Calculated properties

formula; symmetry; case; theory; remark; result
TiTaMoAl; P4mm, tetragonal; -; HISS; -; density of states within about 0.4 eV of the Fermi energy 0.359 states/eV per atom
URhSn; P-62m, hexagonal; neutral Rh-site vacancy (VRh) (next to 3 Sn and 6 U), 27-atom supercell; r2SCAN meta-GGA; -; "density of states within about 0.4 eV of the Fermi energy 0.915 states/eV per atom; spin polarisation in the vicinity of the Fermi level 62.31 %; net μ_spin per cell 21.24 μB; highest spin magnetic moment among all atomic sites 2.429 μB"
SnGe2Si5; P3m1, trigonal; Co replacing Si (CoSi) (site 4 of 10), on 1 of 30 sublattice sites; TM; -; density of states within about 0.4 eV of the Fermi energy 0.160 states/eV per atom
Y9In3O2; P-3m1; neutral O vacancy, 28-atom cell; mBEEF; -; density of states within about 0.4 eV of the Fermi energy 0.882 states/eV per atom
V12Ga3Sn; Pmmm, orthorhombic; neutral Ga-site vacancy (v_Ga) (site 1 of 2), 32-atom supercell; r²SCAN+SOC; -; density of states within about 0.4 eV of the Fermi energy 1.238 states/eV per atom
Hf5ZrP2As2; Amm2, orthorhombic; -; r²SCAN+D3(BJ)+SOC; -; density of states within about 0.4 eV of the Fermi energy 0.475 states/eV per atom
Ba2CuZn3Sn4; C222; Bi substituting for Sn (site 1 of 3), 1 in 12; HSE06 hybrid DFT; -; density of states within about 0.4 eV of the Fermi energy 0.278 states/eV per atom
Ca3LaPd4; P4/mmm; Ba substituting for La, 1 in 4; r2SCAN meta-GGA; doubtful; density of states within about 0.4 eV of the Fermi energy 0.325 states/eV per atom
Ti3S2SeTe3; R3, rhombohedral; -; rev-vdW-DF2; -; density of states within about 0.4 eV of the Fermi energy 0.538 states/eV per atom
Mo2CSi; P-6m2, hexagonal; neutral H in an interstitial position (H_i), 36-atom supercell; r2SCAN meta-GGA; -; density of states within about 0.4 eV of the Fermi energy 0.409 states/eV per atom
VW5N6; P-6m2, hexagonal; O replacing N (O_N) (site 1 of 3), on 1 of 24 sublattice sites; r²SCAN+D3(BJ)-ATM; -; density of states within about 0.4 eV of the Fermi energy 0.452 states/eV per atom
Pb2HgSnTe4; P2/m, monoclinic; -; HSE06 hybrid DFT; -; density of states within about 0.4 eV of the Fermi energy 0.205 states/eV per atom
MnCoZn2; Pmmm, orthorhombic; -; BEEF-vdW; -; "density of states within about 0.4 eV of the Fermi energy 0.669 states/eV per atom; spin polarisation in the vicinity of the Fermi level -50.17 %; highest spin magnetic moment among all atomic sites 3.025 μB"
Hf2Co3Si4; P2_1/c, monoclinic; -; HSE06 hybrid DFT; -; density of states within about 0.4 eV of the Fermi energy 0.333 states/eV per atom
Ca3CePd4; P4/mmm, tetragonal; -; DFT (PBEsol); -; "density of states within about 0.4 eV of the Fermi energy 1.306 states/eV per atom; spin polarisation in the vicinity of the Fermi level 36.78 %; highest spin magnetic moment among all atomic sites 0.513 μB"
Ta4NbMo; P4/mmm, tetragonal; -; DFT (PBEsol); -; density of states within about 0.4 eV of the Fermi energy 1.132 states/eV per atom
CrSnO4; I-4m2; neutral Cr-on-Sn antisite, 30-atom cell; HSE06 hybrid DFT; -; "density of states within about 0.4 eV of the Fermi energy 0.054 states/eV per atom; spin polarisation in the vicinity of the Fermi level 100 %; net μ_spin per cell 12 μB; highest spin magnetic moment among all atomic sites 1.990 μB"
FePd6Al; P4/mmm, tetragonal; neutral antisite Al on the Fe sublattice (AlFe), 32-atom supercell; SCAN+rVV10; -; "density of states within about 0.4 eV of the Fermi energy 0.687 states/eV per atom; spin polarisation in the vicinity of the Fermi level -13.98 %; net μ_spin per cell 14.74 μB; highest spin magnetic moment among all atomic sites 3.537 μB"
Y8C4Bi; C2/m, monoclinic; neutral native Y interstitial (Y_i), 26-atom supercell; r²SCAN+SOC; -; density of states within about 0.4 eV of the Fermi energy 0.699 states/eV per atom
Ti2B; C2/m, monoclinic; -; HISS; -; density of states within about 0.4 eV of the Fermi energy 0.384 states/eV per atom
Mg2RuPt9; P4/mmm; Pd substituting for Ru, 1 in 4; DFT (PBEsol); -; density of states within about 0.4 eV of the Fermi energy 0.941 states/eV per atom
Ta4V3; P6/mmm, hexagonal; neutral antisite vanadium on the Ta sublattice (14-fold site), 28-atom supercell; DFT (PBEsol); -; density of states within about 0.4 eV of the Fermi energy 1.064 states/eV per atom
Ba8RhAu2Cu; P2/m, monoclinic; neutral Au-site vacancy (VAu), 24-atom supercell; r2SCAN meta-GGA; -; density of states within about 0.4 eV of the Fermi energy 0.763 states/eV per atom
Pt5AgSi; P4/mmm, tetragonal; -; LAK; -; density of states within about 0.4 eV of the Fermi energy 0.672 states/eV per atom
Hf3VN4; R-3m, rhombohedral; -; DFT (PBEsol); -; density of states within about 0.4 eV of the Fermi energy 0.459 states/eV per atom
MnFe4B2P; Fmmm, orthorhombic; Te replacing P (TeP), on 1 of 4 sublattice sites; DFT (PBEsol); -; "density of states within about 0.4 eV of the Fermi energy 0.882 states/eV per atom; spin polarisation in the vicinity of the Fermi level -21.54 %; net μ_spin per cell 30.49 μB; highest spin magnetic moment among all atomic sites 1.965 μB"
Ag2Zn2Sn; P4/mbm, tetragonal; -; r2SCAN meta-GGA; -; density of states within about 0.4 eV of the Fermi energy 0.292 states/eV per atom
AgSn5; Fmmm, orthorhombic; -; BEEF-vdW; -; density of states within about 0.4 eV of the Fermi energy 0.454 states/eV per atom
PtPd3Ga4; R3; Au substituting for Pd, 1 in 12; GAM; -; density of states within about 0.4 eV of the Fermi energy 0.208 states/eV per atom
SnGe8Si; R3m, rhombohedral; C replacing Ge (CGe) (site 4 of 8), on 1 of 24 sublattice sites; DFT (PBEsol); doubtful: it relaxed to a cell whose proportions differ from the given one's by over 8%; density of states within about 0.4 eV of the Fermi energy 0.117 states/eV per atom
Pd3Se2; Cmcm; Br substituting for Se (8-fold site), 1 in 12; optB86b-vdW; -; density of states within about 0.4 eV of the Fermi energy 0.602 states/eV per atom
WCo2Ni; I-4m2, tetragonal; neutral antisite Ni on the Co sublattice (NiCo) (site 2 of 2), 36-atom supercell; DFT (PBEsol); -; "density of states within about 0.4 eV of the Fermi energy 1.056 states/eV per atom; spin polarisation in the vicinity of the Fermi level -24.51 %; net μ_spin per cell 7.9 μB; highest spin magnetic moment among all atomic sites 0.603 μB"